## chalcopyrite ZnSnSb₂, under biaxial strain of -1% in the (110) plane
HSE06 hybrid DFT results
perpendicular strain ε⊥ along the (110) normal: 0.607 %